{"formula": "hydroxylated m-HfO2(-111) slab with 2.3 singly coordinated and 2.3 bridge-bonded OH groups per nm² of surface", "case": "surface Hf atom (bonded to 6 O, and to F of the adsorbate; 1.9 Å below the adsorbate-free surface's top heavy atom) beside intact adsorbed CH2F2, coverage 0.76 per nm²", "xc": "PBEsol ΔSCF on r2SCAN+rVV10 geometries", "remark": "its lab check passed, but had no case like this; less sure for a transition metal in a compound", "core-level Hf 4f7/2 binding-energy shift (relative to the substrate's own line) [eV]": 0.23}